Simulation summary

TaNbSiC3 (P3m1) was studied in HSE06, where its calculated band gap equals 0.0 eV.
BaCa3BiTe2Br (Immm, No. 71) was studied in GW (G₀W₀@HSE06), where its calculated band gap equals 1.6 eV.
Within mBJ, CaHgI2 (R-3m) (+4.5% biaxial strain in the (11-20) plane, other dimensions held) is found to have a calculated band gap of 3.1 eV.
Within HSE06, CdRhNiSn (F-43m, No. 216) is found to have a calculated band gap of 0.0 eV.
Within r2SCAN+SOC, Mo2CoB2 (Immm, No. 71) is found to have a calculated band gap of 0.0 eV.
Cu3BiTe4 (C2/m, No. 12) was studied in r2SCAN, where its calculated band gap equals 0.0 eV.
Mg2Cd3SeTe4 (R3m, No. 160) (under biaxial strain of +2.4% in the (10-10) plane, other dimensions fixed) was studied in HSE06, where its calculated band gap equals 1.3 eV.
Zn3InAlS6 (R3m, No. 160) was studied in optB88-vdW+U, where its calculated band gap equals 0.2 eV.
Within HSE06, Rb4TeHI (I4mm, No. 107) is found to have a calculated band gap of 2.9 eV.
Within HSE06, Ti3Sn (Pm-3m, No. 221) (uniaxial ε_[111] = +1%, ε⊥ = 0) is found to have a calculated band gap of 0.0 eV.
Within r2SCAN, SrCaZnTe3 (Cmcm, No. 63) is found to have a calculated band gap of 2.0 eV.
Cs2P2SO5 (Imm2, No. 44) was studied in B1WC, where its calculated band gap equals 5.6 eV.